{"compound": "Sc2SbTe", "space_group": "P-6m2", "method": "r2SCAN meta-GGA", "resistivity–mean free path product in the basal plane [10⁻¹⁶ Ω m²]": 27.45, "out-of-plane (c-axis) ρλ product [10⁻¹⁶ Ω m²]": 16.39}